DFT results

Crystal  Case  Method  Remark  Core-level In 3d5/2 binding energy (from the vacuum level of the adsorbate-free surface, calibrated to one measured line) [eV]
bare InAs(110)  surface In atom (bonded to 3 As, and to O of the adsorbate; 0.6 Å below the adsorbate-free surface's top heavy atom; one of 2 alike) beside the adsorbed product of the step MoO2Cl2 → MoO2Cl* + Cl*, coverage 0.64 per nm²  PBEsol ΔSCF on r2SCAN+rVV10 geometries  its lab check passed, but had no case like this; its calibration, in a metal, may not carry over; the product may have lower forms  448.99
pristine In0.5Ga0.5As(110)  surface In atom (bonded to 3 As, and to F of the adsorbate; 0.4 Å below the adsorbate-free surface's top heavy atom) beside reacted NF3 (split into F2N (on As) and F (on Ga and In)), surface coverage 0.69 nm⁻²  HSE06 ΔSCF on r2SCAN+rVV10 geometries  its lab check passed, but had no case like this; the alloy is an ordered stand-in; its calibration, in a metal, may not carry over; other products may be lower  449.33
fluorinated (111) surface of cubic bixbyite In2O3 with 3.4 bridging F atoms per nm²  surface In atom (bonded to 5 O, and to Cl of the adsorbate; 1.6 Å below the adsorbate-free surface's top heavy atom) beside reacted HCl (split into Cl (on In) and H (on O)), surface coverage 0.56 nm⁻²  r2SCAN ΔSCF on r2SCAN+rVV10 geometries  its lab check passed, but had no case like this; its calibration, in a metal, may not carry over; other products may be lower  450.72
ZnO(0001) (wurtzite, hydroxylated, 5.6 bridging OH/nm²)  In atom (in C4H12InN2; bonded to 2 N, and to 2 O of the surface) of the adsorbed product of the step O-H* + In(NMe2)3 → O-In(NMe2)2* + HNMe2, surface coverage 0.92 nm⁻²  r2SCAN ΔSCF on r2SCAN+rVV10 geometries  its lab check passed, but had no case like this; the slab has an unscreened polarization field; the slab's own field lowers the top's lines by roughly 0.2 eV against the substrate's; its calibration, in a metal, may not carry over; the product may have lower forms  446.97